DFT results

formula & case & method & remark & elastic constant C11 [GPa] & elastic constant C12 [GPa] & elastic constant C13 [GPa] & elastic constant C33 [GPa] & elastic constant C44 [GPa] \\
\hline
wz-AlN with a cation-site Fe concentration of 8.33% & fully relaxed, single Al$_{44}$Fe$_4$N$_{48}$ SQS, single domain & r²SCAN & not checked against measurements & 390 & 139 & 110 & 369 & 116 \\
wurtzite AlN with Sr on 12.5% of the cation sites and Hf on 12.5% of the cation sites & stress-free, one quasi-random Al36Sr6Hf6N48 cell, single domain & r2SCAN+rVV10 & not checked against measurements & 281 & 128 & 108 & 262 & 82 \\